cubic BN (F-43m) with Ge/(Ge+B) = 3.12% (2.7×10²¹ cm⁻³), periodically doped with neutral impurities, r2SCAN cell parameters from before doping by r2SCAN (remark: the same calculation in HSE06 missed its lab check) => [m_opt(SOC) − m_opt(no SOC)]/m_opt(no SOC) for the rigid-band pristine host with the same number of electrons 0.0 %
non-crystalline In–Ga–Zn oxide with [In]:[Ga]:[Zn] = 1:1:2, O atom (bonded to 1 Ga and 2 Zn; 3.31 Å from the defect) at an O vacancy (charge +2; the missing O was bonded to 2 Ga and 1 Zn; nearest metals Zn at 2.6 Å, Ga at 2.9 Å, Ga at 3.0 Å, Zn at 3.1 Å and Zn at 3.2 Å) by r2SCAN (remark: not checked against measurements; a learned potential made the glass; includes a lasting rearrangement of the glass; without the cell's charged background, about 0.2 eV higher per unit of positive charge; with the core hole its sign may differ) => initial-state chemical shift of the O 1s binding energy from its mean in the defect-free film -0.02 eV, defect-induced initial-state shift in the O 1s binding energy of the same atom 0.26 eV